compound, space group, system, method, largest displacement of a host atom [Å]
tetragonal LiGaTe₂, P4̄m2, "neutral Te self-interstitial, 32-atom cell", GGA-PBEsol, 1.453
tetragonal Zr₂CuSe₄, I4₁/amd, "neutral Cu-on-Se antisite defect, 28-atom cell", GGA-PBEsol, 0.090